When CdZn₃Ge₂O₈ (space group R-3m) (keeping the CdZn₃Sn₂O₈ lattice) is calculated with AM05, the theoretical smallest direct gap is 0.581 eV.
In experiments on unstrained BaTiO3 (tetragonal, P4mm), the smallest direct gap is 3.13 eV (single crystal, 298 K, from k^2 extrapolation, optical absorption edge). We ran ωB97X on rhombohedral BaTiO3 (space group R3m) (-2.4% uniaxial strain along [1-100]) and found that its theoretical smallest direct gap is 8.967 eV.
We ran HSE06 hybrid DFT on RbNaMgO₂ (space group C2/c) and found that its theoretical smallest direct gap is 4.218 eV and its hole mass (harmonic mean over directions) is 4.957 m_e.
In experiments on unstrained Y2O3 (Ia-3), the band gap is 5.6 eV (approximate). When A-type Y2O3 (space group P-3m1) (+5.4% shear strain between [0001] and [11-20]) is calculated with sX-LDA, the theoretical smallest direct gap is 5.610 eV.